Calculated properties

Q: What does DFT-PBEsol give for Ge2SnPbC2 in Pmm2 (2 + 2 superlattice) (remark: doubtful: the cells may differ in a second way, such as a distortion that only some of them made, so their differences needn't come from the stated change)?
A: The mean Pb–neighbor distance (2 nearest neighbors) is 2.388 Å.